Calculated properties

tetragonal BaCaTi$_{2}$O$_{6}$ [I4mm, no. 107] / optB86b-vdW (remark: doubtful) / directional harmonic mean hole mass ⟨1/m$_{h}$*⟩⁻¹: 1.407 m_e
Co2Pd [Immm], +1.5% biaxial strain in the (001) plane / SevenNet-0 (machine-learned potential) (remark: doubtful: it relaxed to a cell whose proportions differ from the given one's by over 8%) / average volume per atom: 13 Å^3/atom
Bi3InN4 [I4/mmm] / DFT (PBE) / D(E) averaged from about 0.2 eV below to about 0.2 eV above E$_{F}$: 0.090 states/eV per atom
tetragonal W$_{5}$Ge$_{3}$ [I4/mcm, no. 140] / DFT (PBE) / average volume per atom: 15 Å^3/atom
hexagonal PtSb [P6$_{3}$/mmc, no. 194], at a pressure of 7.5 GPa / PW91 / theoretical energy gap: 0.0 eV; vs observed: PtSb (B8_1, P63/mmc) at ambient pressure: band gap = 0 eV (a metal, no gap)
SnSi5C6 [P3m1], -1.5% uniaxial strain along [11-20] / DFT (PBE) / directional harmonic mean hole mass ⟨1/m$_{h}$*⟩⁻¹: 0.616 m_e
Mg2Cd6S3Se5 [Cm], +2% biaxial strain in the (001) plane, other dimensions held / r2SCAN meta-GGA / directional harmonic mean hole mass ⟨1/m$_{h}$*⟩⁻¹: 0.428 m_e / strain energy E$_{s}$: 7.058 meV per atom / mean in-plane stress σ$_{∥}$ (positive = tensile): 2.229 GPa
rhombohedral Ge$_{3}$Si$_{3}$N$_{8}$ [R3, no. 146], uniaxial strain ∥ [0001]: +0.5% / DFT (PBE) / average volume per atom: 11 Å^3/atom